According to DFT-r2SCAN, β-nickel pyrophosphate has a mean distance from the Ni site to its 6 nearest neighbours of 2.091 Å. According to DFT-r2SCAN, H$_{6}$Li$_{3}$Ni (C2/m) has a mean distance from the Ni site to its 6 nearest neighbours of 1.547 Å. According to DFT-r2SCAN, Ni2Se3 (P21/m) has a mean distance from the Ni site to its 6 nearest neighbours of 2.431 Å. According to DFT-PBEsol, Ni2F5 (C2/c) has a mean distance from the Ni site to its 6 nearest neighbours of 1.930 Å. According to DFT-r2SCAN, CrMn$_{5}$Mo$_{4}$Ni$_{2}$ (C2/m) has a mean distance from the Ni site to its 6 nearest neighbours of 2.386 Å.